## In4GaAs5 [I-4m2], neutral As vacancy (site 1 of 3), 30-atom cell, from the pure elements
r²SCAN results
defect formation energy: 2.98 eV

## ScNi2Au [P4/mmm], neutral Sc-on-Ni antisite, 32-atom cell, from the pure elements
r²SCAN results
defect formation energy: 1.06 eV

## IrInO4 [P21/c], neutral Li interstitial, 24-atom cell
MS0 results
N(E) within ~0.4 eV of E_F: 0.436 states/eV per atom

## Ga4Ba2PSe7 [P1, #1], intermediate pair configuration
MACE-MPA-0 (machine-learned potential) results
energy change ΔE on forming the pair from isolated defects: -0.011 eV

## Al3AsSb2 [I-4m2, #119], neutral V_As center, 54 atoms/cell
mBEEF results
remark: doubtful
total spin magnetic moment of the cell: 0.499 Bohr magnetons
largest local magnetic moment (spin contribution): 0.022 Bohr magnetons

## Ti2Al2GeO9 [C2/m, #12], H_O center (site 3 of 7), 1 in every 18 substituted
HSE06 results
remark: doubtful
calculated maximum bandgap in the neighbourhood of the Fermi energy: 2.146 eV
calculated highest occupied to lowest unoccupied eigenvalue gap: 1.656 eV
total spin magnetic moment of the cell: 1 Bohr magnetons
largest local magnetic moment (spin contribution): 0.315 Bohr magnetons

## PbRhHfLi [F-43m, #216]
PBEsol results
onset of the high-absorption region (α ≥ 10/μm): 1.698 eV
reflectivity at 589 nm: 57.94 %
index of refraction at 589 nm: 6.571
extinction coefficient κ (λ = 589 nm): 2.274
index of refraction at 193 nm: 0.974
extinction coefficient κ (λ = 193 nm): 2.265

## CaSn2O3 [Pnma], sheet, 1 layer
HSE06+D3 results
calculated bandgap: 2.94 eV